Si<sub>3</sub>PCl (space group Pca2<sub>1</sub>) by r²SCAN+rVV10 => incompressibility 31 GPa